Simulation summary

[DFT-HSE06] V2MnS3 in R-3c: theoretical minimum vertical gap between the valence and conduction bands = 2.93 eV
[DFT-r2SCAN] Y4Ge in I41/amd: net magnetic moment μ = 0.0 Bohr magnetons per atom
[DFT-r2SCAN] RuZnY2O6 in P21/m: theoretical energy gap = 0.2 eV
[DFT-r2SCAN] ordered MnSb0.5As0.5 in P-6m2: maximum on-site magnetic moment = 3.84 Bohr magnetons, net magnetization = 1.11 T, unsigned degree of spin polarisation at EF = 5 %, min(E_non-FM) − EFM = 66 meV per magnetic atom
[DFT-r2SCAN] AlLa2O4 in P21/c (remark: the magnetic order is undecided): net magnetic moment μ = 0.1 Bohr magnetons per atom
[DFT-r2SCAN] Cu2PbO4 in P42/mmc: net magnetic moment μ = 0.0 Bohr magnetons per atom
[r2SCANh] Ti2CaO4 in I41/a: heat of formation = -3.2 eV/atom
[DFT-r2SCAN] ZnSrO in P4/nmm: atomic volume = 17 A^3/atom
[DFT-r2SCAN] VTaTi2N6 in Cmcm: atomic volume = 11 A^3/atom
[r2SCAN+rVV10] GaHgTeSeI in Cm: heat of formation = -0.4 eV/atom
[DFT-r2SCAN] Ir3NiCoLa(21-30) surface in P-6m2: surface energy γ = 2.2 J/m²
[DFT-r2SCAN] Au2MnZr in P21/m: net magnetic moment μ = 0.0 Bohr magnetons per atom
[DD-RSH-CAM with spin-orbit coupling] Ga2O3 in Cc: theoretical Eg^dir − Eg (DD-RSH-CAM) = 0.00 eV
[DFT-r2SCAN] Fe2ThGeSi in I4mm: maximum on-site magnetic moment = 2.46 Bohr magnetons, net magnetization = 0.00 T, unsigned degree of spin polarisation at EF = 0.00 %, min(E_non-FM) − EFM = -28.2 meV per magnetic atom
[DFT-r2SCAN] ZrFeSi in P-62m: atomic volume = 15 A^3/atom
[r2SCAN+rVV10] TaCrScO7 in P-1: atomic volume = 13 A^3/atom
[DFT-r2SCAN] Ru4O9 in C2/c: shear modulus = 98 GPa, modulus of elasticity = 253 GPa
[r2SCAN+U] AuCoO3 in P-1, non-spin-polarized: heat of formation = -0.6 eV/atom
[DFT-r2SCAN] Be2CdO3 in C2/c: atomic volume = 9 A^3/atom
[DFT-r2SCAN] W3MnSi8 in P4/mmm, (100) surface: surface energy γ = 2.0 J/m²
[r2SCAN+rVV10] MoSnSe5 in P1: density ρ = 5.57 g/cm³, energy relative to the most stable decomposition products = 37 meV atom⁻¹, atomization energy per atom = 3.76 eV/atom, DOS at the Fermi level = 0.02 per eV per atom
[DFT-r2SCAN] ZrZn11 in Pm-3m: heat of formation = -0.2 eV/atom
[DFT-r2SCAN] In3Pd2Co4Hf3 in I4/mmm: shear modulus = 75 GPa, modulus of elasticity = 194 GPa
[DFT-r2SCAN] Mo3Fe2C in P4132, (211) surface: surface energy γ = 2.7 J/m²